DFT results

otherwise H-covered Si(001)-2×1, band of the twist of SiH2 bonded to Ge and Si (mixed with the rock of SiH3 bonded to Si; wag of SiH2 bonded to Ge and Si; one mode per cell) at the reacting site after the step Si2H6(g) → Si2H5* + H* (at the two atoms of one dimer (bare Si and bare Ge)), 2.4 nm² cell by r2SCAN+rVV10 (remark: the product may have lower forms) => harmonic vibrational frequency 664 cm⁻¹, ν̃_harm with H replaced by ²H 488 cm⁻¹
cubic ZrN (zirconium(III) nitride) [Fm-3m], freestanding [110]-oriented nanowire, 0.81 nm in diameter,, longitudinal transport at 300 K, one 14-atom Zr7N7 unit per period by r2SCAN meta-GGA (remark: not checked against measurements; magnetic here, unlike the bulk, perhaps spuriously; a lower magnetic state may have been missed) => conductance in the ballistic limit (Fermi energy shifted by -0.2 eV) 1.71 G₀, conductance in the ballistic limit (Fermi energy shifted by -0.1 eV) 1.65 G₀, conductance in the ballistic limit (Fermi energy shifted by +0.1 eV) 1.50 G₀, conductance in the ballistic limit (Fermi energy shifted by +0.2 eV) 1.77 G₀